{"formula": "CdGeHfMgO6", "sg": "R3", "xc": "DFT (PBEsol)", "conduction-band effective mass [mₑ]": 0.33}
{"formula": "B2CoMn4Si", "sg": "I4/mcm", "xc": "DFT (PBE)", "length of lattice vector a [angstrom]": 5.567, "c [angstrom]": 10.39}
{"formula": "Ca4I5P", "sg": "I4/mmm", "xc": "PET-OMAD-S+D3(BJ) (machine-learned potential)", "formation energy [eV/atom]": -1.73}
{"formula": "Ni3Ag3Sn2", "sg": "Pmm2", "xc": "MACE-MPA-0 (machine-learned potential)", "remark": "without LO-TO splitting", "top zone-centre optical mode [1/cm]": 187}
{"formula": "ReS2TaTe2", "sg": "P-6m2", "xc": "DFT-LDA", "electronic density of states near the Fermi level (within about 0.2 eV) [states/eV per atom]": 0.704}
{"formula": "NaO6YZr2", "sg": "Amm2", "xc": "DFT (PBE)", "cell volume per atom [A^3/atom]": 14.3}
{"formula": "NaCl-type LaSb", "case": "at a pressure of 2 GPa", "xc": "TPSS", "electronic density of states near the Fermi level (within about 0.2 eV) [states/eV per atom]": 0.149}
{"formula": "RuPBr", "sg": "P-6m2", "case": "at 1.5 GPa", "xc": "rVV10", "length of lattice vector a [angstrom]": 3.436, "c [angstrom]": 12.03, "mass density [g cm⁻³]": 5.720, "mean nearest-neighbour distance [angstrom]": 2.564, "distance from bromine to the closest atom in its first coordination shell [angstrom]": 2.725, "longest Br bond length in the first coordination shell [angstrom]": 2.725}